Calculated properties

crystal; system; functional; remark; result
fluorinated (010)-oriented beta-phase Ga2O3, fluorine areal density 11.6×10¹⁴ cm⁻²; reaction Ga(OCH3)* + 2 F* → Ga vacancy + GaF2(OCH3)(g) at a top Ga atom (originally bonded to 3 F and 2 O), 1.37 nm² surface cell; RPBE//r2SCAN+rVV10; "not checked against measurements; the surface is metastable, as it has a lower form"; desorption energy of the etch product 2.42 eV
H-terminated Si(100)-(2×1) (one H per dimer atom); "band of the C-C stretch of CH3 bonded to C (mixed with the wag of CH2 bonded to C and Si; one mode per cell) at the reacting site after the step Si-H* + Si(nPr)(OMe)3 → Si-Si(nPr)(OMe)2* + MeOH, cell area 1.2 nm²"; PBEsol; "not checked against measurements; the product may have lower forms; rough, from few k-points"; infrared intensity (per cell, summed over both in-plane directions) 17 km/mol